Simulation summary

Nb1 S3 Se5 W3 (Pm), neutral Se vacancy defect (VSe) (site 1 of 5), simulation box of 24 atoms by r2SCAN+rVV10 (remark: doubtful: the average over energy may be far from the value at the Fermi level itself, and can even change the other way) → electronic DOS in a window of about ±0.4 eV centered on the Fermi energy 0.153 states/eV per atom
GeSi3C (R-3m), neutral Si-on-C antisite, 40-atom cell by r²SCAN → electronic DOS in a window of about ±0.4 eV centered on the Fermi energy 0.050 states/eV per atom
Ag5 Ba6 Ga1 (C2/m), neutral Ba vacancy defect (VBa) (14-fold site), simulation box of 24 atoms by GGA-PBEsol (remark: doubtful: the cell, or its vacuum, may be too small for this result) → electronic DOS in a window of about ±0.4 eV centered on the Fermi energy 0.742 states/eV per atom
Pd13 Tl9 (P-3m1) by BEEF-vdW → electronic DOS in a window of about ±0.4 eV centered on the Fermi energy 0.369 states/eV per atom
Ca2 Pd1 Rh1 Sn4 (Amm2) by HSE → electronic DOS in a window of about ±0.4 eV centered on the Fermi energy 0.313 states/eV per atom
YPd5Al2 (Fmmm), Ni substituting for Al, 1 in 8 by HSE → electronic DOS in a window of about ±0.4 eV centered on the Fermi energy 0.292 states/eV per atom
Ag1 Au1 Ca1 In1 (F-43m), neutral In vacancy defect (VIn), simulation box of 32 atoms by r²SCAN → electronic DOS in a window of about ±0.4 eV centered on the Fermi energy 0.349 states/eV per atom
Au6AgSn5 (Pm), neutral Sn vacancy (site 5 of 5), 24-atom cell by GGA-PBEsol → electronic DOS in a window of about ±0.4 eV centered on the Fermi energy 0.375 states/eV per atom
Ni5Cu3In4 (P2/m), neutral Cu vacancy (next to 4 In and 8 Ni), 24-atom cell by r2SCAN-L → electronic DOS in a window of about ±0.4 eV centered on the Fermi energy 0.532 states/eV per atom
Au1 Ir2 Zn3 (P4/mmm) by MN15-L → electronic DOS in a window of about ±0.4 eV centered on the Fermi energy 0.268 states/eV per atom
S1 Se3 V3 (Cm) by MS-PBEl → electronic DOS in a window of about ±0.4 eV centered on the Fermi energy 0.397 states/eV per atom, spin polarization around the Fermi energy 95.93 %, maximum spin magnetic moment on a single atom 2.279 μB
Hf1 Ni6 Sn1 (P4/mmm), Ga substitutional on Sn (GaSn), 1 in every 4 substituted by r²SCAN (remark: doubtful: the average over energy may be far from the value at the Fermi level itself, and can even change the other way) → electronic DOS in a window of about ±0.4 eV centered on the Fermi energy 0.635 states/eV per atom
Mg4LaY (F-43m), Ag substituting for Mg, 1 in 32 by r2SCAN+SOC → electronic DOS in a window of about ±0.4 eV centered on the Fermi energy 0.913 states/eV per atom
Ge1 Ta1 Y1 (P4/nmm), Ga substitutional on Ge (GaGe), 1 in every 8 substituted by r²SCAN → electronic DOS in a window of about ±0.4 eV centered on the Fermi energy 0.700 states/eV per atom
Ag3 In1 La2 Zn4 (P-4m2), neutral Ag vacancy defect (VAg) (4-fold site), simulation box of 30 atoms by GGA-PBEsol → electronic DOS in a window of about ±0.4 eV centered on the Fermi energy 0.697 states/eV per atom
P4 Re3 (P-1), neutral P vacancy defect (VP) (next to 1 P and 4 Re), simulation box of 35 atoms by HISS → electronic DOS in a window of about ±0.4 eV centered on the Fermi energy 0.268 states/eV per atom